Calculated properties

Task: estimate the LDA result for B5P3As2 (R3m) (+2% biaxial strain in the (0001) plane).
Answer: directionally averaged hole effective mass (harmonic mean) 0.270 m_0, strain energy 12.43 meV atom⁻¹ and mean in-plane stress σ_∥ (positive = tensile) 7.928 GPa

Task: estimate the PBE result for IrAgCd4In2 (R3m).
Answer: average DOS within approximately ±0.2 eV of the Fermi level 0.352 states/eV per atom

Task: estimate the PBE+U result for rhombohedral GaFe3O6 (No. 146) (at the lattice parameters of InFe3O6).
Answer: directionally averaged hole effective mass (harmonic mean) 1.798 m_0 and max. atomic spin moment m_s 4.216 μ_B

Task: estimate the PBE result for ε-FeSi (P213).
Answer: minimum optical phonon frequency ω_min at the Γ point (imaginary modes negative) 205.8 cm⁻¹

Q: What does PBE give for trigonal ordered Ga0.5In0.5BN2 (No. 156)?
A: The average DOS within approximately ±0.2 eV of the Fermi level is 0.553 states/eV per atom.

Q: What does PET-OMat-S (machine-learned potential) give for WMoO6 (Pmm2) (+1.2% biaxial strain in the (001) plane)?
A: The strain energy is 5.638 meV atom⁻¹ and the mean in-plane stress σ_∥ (positive = tensile) is 5.213 GPa.

Task: estimate the MACE-MPA-0 (machine-learned potential) result for rhombohedral Sc (No. 166).
Answer: E − E_hcp 19.66 meV atom⁻¹

Task: estimate the PBE result for hexagonal Zr10Al3Sb3 (No. 189).
Answer: average DOS within approximately ±0.4 eV of the Fermi level 0.649 states/eV per atom

Q: What does PET-OMat-S (machine-learned potential) give for cubic CsLiMoS4 (No. 216)?
A: The cell volume per atom is 41 Å3/atom.

Task: estimate the optB88-vdW result for cubic ordered Mo0.25W0.75 (No. 225) (+2% isotropic strain within the (001) plane) (remark: doubtful: the k-mesh, or the interpolation on it, may be too coarse).
Answer: average DOS within approximately ±0.2 eV of the Fermi level 0.526 states/eV per atom and avg. Fermi velocity v_F 5.204 10⁵ m/s

Task: estimate the PBEsol result for orthorhombic ordered W0.5Mo0.5 (No. 65).
Answer: ΔE_f 0.0 eV/atom

Task: estimate the PBE+D3(BJ) result for hexagonal TaMoSe4 (No. 187).
Answer: average DOS within approximately ±0.2 eV of the Fermi level 0.436 states/eV per atom, Voigt–Reuss–Hill shear modulus 33.61 GPa, Hill-averaged Young's modulus 83.37 GPa, C11 169.3 GPa, C12 48.26 GPa and C13 11.32 GPa